First-principles data

LDA gives SrYMg₄Pd₂ in Amm2, No. 38 an electronic DOS in a window of about ±0.2 eV centered on the Fermi energy of 0.602 states/eV per atom. HISS gives TaWN2 in Imm2 an electronic DOS in a window of about ±0.2 eV centered on the Fermi energy of 0.281 states/eV per atom. HSEsol predicts that FePdCu₂ in I-4m2, No. 119 has an electronic DOS in a window of about ±0.2 eV centered on the Fermi energy of 0.266 states/eV per atom, a spin polarization near the Fermi level of -23.91 % and a highest spin magnetic moment among all atomic sites of 3.397 Bohr magnetons. r2SCAN+D3(BJ) predicts that Zr₃STe₅ in P3m1, No. 156 has an electronic DOS in a window of about ±0.2 eV centered on the Fermi energy of 0.189 states/eV per atom. TPSS gives B₄PNSb₂ in Pmm2, No. 25 an electronic DOS in a window of about ±0.2 eV centered on the Fermi energy of 0.075 states/eV per atom. LDA (VWN) predicts that MgSn₂Sb₂ in R-3m, No. 166 has an electronic DOS in a window of about ±0.2 eV centered on the Fermi energy of 0.283 states/eV per atom. r²SCAN predicts that RuAl3Co2 in P3m1 has an electronic DOS in a window of about ±0.2 eV centered on the Fermi energy of 0.678 states/eV per atom, a spin polarization near the Fermi level of -39.54 % and a highest spin magnetic moment among all atomic sites of 2.112 Bohr magnetons. r²SCAN predicts that manganese tetraboride in Immm, No. 71 (biaxial ε∥ = +2.4%, (100) plane) has an electronic DOS in a window of about ±0.2 eV centered on the Fermi energy of 0.104 states/eV per atom, a spin polarization near the Fermi level of -16.14 %, a highest spin magnetic moment among all atomic sites of 0.739 Bohr magnetons, an energy relative to the unstrained structure of 19.52 meV/atom and a direction-averaged in-plane stress σip (positive for tension) of 17.39 GPa. HSE06 gives NiSbSn in R-3m, No. 166 (biaxial ε∥ = -1.5%, (0001) plane) an electronic DOS in a window of about ±0.2 eV centered on the Fermi energy of 0.420 states/eV per atom. r²SCAN gives Fe5Pt4Ni in Pmmm (+3.6% biaxial strain in the (001) plane, other dimensions held) an electronic DOS in a window of about ±0.2 eV centered on the Fermi energy of 0.651 states/eV per atom, a spin polarization near the Fermi level of -60.11 %, a highest spin magnetic moment among all atomic sites of 3.370 Bohr magnetons, an energy relative to the unstrained structure of 48.31 meV/atom and a direction-averaged in-plane stress σip (positive for tension) of 14.44 GPa. MS2 gives SrNbSb₂ in R-3m, No. 166 an electronic DOS in a window of about ±0.2 eV centered on the Fermi energy of 0.677 states/eV per atom and a mean magnitude of the group velocity on the Fermi surface of 3.142 10⁵ m/s. LDA predicts that Mo₂WN in P6₃/mmc, No. 194 has an electronic DOS in a window of about ±0.2 eV centered on the Fermi energy of 0.732 states/eV per atom. r2SCAN+SOC gives Hf2Nb2WC5 in R3m (+1.6% biaxial strain in the (0001) plane) an electronic DOS in a window of about ±0.2 eV centered on the Fermi energy of 0.263 states/eV per atom. As measured, unstrained Fe3Ga (Fm-3m) has an ordered moment of 1.5 μB (for Fe, 298 K, site A). LDA gives L12 Fe₃Ga ([110] axis strained by +2%, remaining dimensions unchanged) an electronic DOS in a window of about ±0.2 eV centered on the Fermi energy of 0.625 states/eV per atom, a mean magnitude of the group velocity on the Fermi surface of 2.462 10⁵ m/s, a spin polarization near the Fermi level of -9.08 % and a highest spin magnetic moment among all atomic sites of 2.327 Bohr magnetons. HSE03 gives ScPt₂Ga in Cmcm, No. 63 an electronic DOS in a window of about ±0.2 eV centered on the Fermi energy of 0.356 states/eV per atom. PBEsol gives LaAu2Cd2 in I4/mmm (on the lattice of LaAu2Zn2) an electronic DOS in a window of about ±0.2 eV centered on the Fermi energy of 0.528 states/eV per atom. PBEsol gives BaTi₂GaO₆ in Cm, No. 8 an electronic DOS in a window of about ±0.2 eV centered on the Fermi energy of 0.328 states/eV per atom, a spin polarization near the Fermi level of 54.11 % and a highest spin magnetic moment among all atomic sites of 0.402 Bohr magnetons. r²SCAN predicts that TiCoGeSi in Pmn2₁, No. 31 has an electronic DOS in a window of about ±0.2 eV centered on the Fermi energy of 0.513 states/eV per atom. LDA (VWN) predicts that CdAg5Zn2 in I4/mmm (remark: doubtful) has an electronic DOS in a window of about ±0.2 eV centered on the Fermi energy of 0.301 states/eV per atom. MN15-L predicts that Pd₃TeSSe₄ in P3m1, No. 156 has an electronic DOS in a window of about ±0.2 eV centered on the Fermi energy of 0.409 states/eV per atom. HSE06 predicts that Cd₂NF in I4₁/amd, No. 141 has an electronic DOS in a window of about ±0.2 eV centered on the Fermi energy of 0.049 states/eV per atom. HSE12 predicts that SnAu in R-3m, No. 166 (remark: doubtful: it relaxed to a cell whose proportions differ from the given one's by over 8%) has an electronic DOS in a window of about ±0.2 eV centered on the Fermi energy of 0.330 states/eV per atom, a mean magnitude of the group velocity on the Fermi surface of 15.26 10⁵ m/s and a total energy with respect to the P63/mmc structure of 75.69 meV/atom. r²SCAN predicts that AgZrNO in P4/mmm, No. 123 (2.5 GPa) has an electronic DOS in a window of about ±0.2 eV centered on the Fermi energy of 0.224 states/eV per atom and a mean magnitude of the group velocity on the Fermi surface of 6.205 10⁵ m/s. r²SCAN gives Mn₅Pd in P-3m1, No. 164 (in the Co₅Pd lattice) (remark: doubtful) an electronic DOS in a window of about ±0.2 eV centered on the Fermi energy of 0.916 states/eV per atom, a spin polarization near the Fermi level of 2.36 % and a highest spin magnetic moment among all atomic sites of 3.383 Bohr magnetons.